Task: estimate the r²SCAN result for CuPd₁₄Ge (Amm2).
Answer: resistivity times mean free path along worst axis 19.6 ×10⁻¹⁶ Ω m² and spin polarisation of current 1 %

Q: What does r²SCAN give for Ti2NiZn2 (P4/nmm)?
A: The resistivity times mean free path along worst axis is 82.3 ×10⁻¹⁶ Ω m².

Task: estimate the r²SCAN result for Sc₅Si₃ (I4/mcm).
Answer: resistivity times mean free path along worst axis 36.6 ×10⁻¹⁶ Ω m² and spin polarisation of current 10 %

Q: What does r²SCAN give for ZnNi₂Ti (P4/mmm)?
A: The resistivity times mean free path along worst axis is 9.40 ×10⁻¹⁶ Ω m².

Task: estimate the r²SCAN result for CuNi₂Ti₂ (P4/mbm).
Answer: resistivity times mean free path along worst axis 14.8 ×10⁻¹⁶ Ω m²

Task: estimate the r²SCAN result for Ga₅RhLa (P4/mmm).
Answer: resistivity times mean free path along worst axis 23.5 ×10⁻¹⁶ Ω m²

Task: estimate the r²SCAN result for Al₅Fe₂Ti (I4/mmm).
Answer: resistivity times mean free path along worst axis 34.1 ×10⁻¹⁶ Ω m² and spin polarisation of current 48 %

Q: What does r2SCAN+rVV10 give for SnAg₄Ba₂Sb₃ (P4̄m2)?
A: The resistivity times mean free path along worst axis is 78.7 ×10⁻¹⁶ Ω m².